Computed values

With PBEsol, we obtain for Gd substituting for Ba in scheelite-type BaWO4 [I41/a] (12.5% Gd) (remark: doubtful) a net spin moment of the cell of 7.333 μB and a largest spin moment on one atom of 6.713 μB.
With HSE06+D3(BJ), we obtain for the point defect Hf_Ta (site 1 of 2) in 6R-tantalum(IV) sulfide (1 in 8) (remark: doubtful: the cells may differ in a second way, such as a distortion that only some of them made, so their differences needn't come from the stated change) a density of states within about 0.4 eV of the Fermi level of 0.318 states/eV per atom.